First-principles data

Al4 N12 Re1 W5 (#38) was studied in r2SCAN, where its magnetization M equals 0.0 Bohr magnetons per atom.